DFT results

Q: What does HSE06 hybrid DFT give for Be15CdGe16P32 [#81]?
A: The computed energy gap is 1.60 eV.

Q: What does r2SCAN meta-GGA give for Al7Ta16AsO48 [Fmmm]?
A: The shear elastic modulus is 124 GPa and the Young modulus is 319 GPa.

Task: estimate the DFT (PBEsol) result for NiAs-type nickel bismuthide.
Answer: shear elastic modulus 43 GPa and Young modulus 113 GPa

Q: What does r²SCAN+rVV10 give for ZnC4H2O4·2H2O [#9]?
A: The magnetic moment is 0.00 Bohr magnetons per atom.

Task: estimate the DD-r²SCANH with spin-orbit coupling result for Al2Te2Se [#9].
Answer: energy by which the lowest direct gap exceeds the band gap with the DD-r2SCANH functional 0.09 eV

Q: What does r2SCAN meta-GGA give for MgNbFe4(311) surface [#216]?
A: The γ_surf is 2.18 J/m^2.

Task: estimate the DFT (PBEsol) result for Y4AsTe3 [#65].
Answer: surface energy for the energetically favored orientation and termination 0.35 J/m^2 and WF of the most easily formed facet in its most stable termination 3.10 eV

Task: estimate the r2SCAN meta-GGA result for Ni2MnTe3 [#11].
Answer: formation enthalpy -0.29 eV per atom

Q: What does r2SCAN meta-GGA give for Bi3O2F5 [#62]?
A: The crystal density is 8.52 g/cm^3, the E_hull (compound itself excluded from the hull) is 16 meV/atom and the cohesive energy per atom is 3.91 eV per atom.

Q: What does r²SCAN+rVV10 give for LaPrCr2O6 [#26]?
A: The CBM effective mass is 1.04 m₀.

Q: What does r²SCAN+rVV10 give for Pb5Bi3 [#140]?
A: The magnetic moment is 0.00 Bohr magnetons per atom.

Q: What does r2SCAN meta-GGA give for Hf2NbMn3 [#38]?
A: The volume per atom is 16.9 Å³ per atom.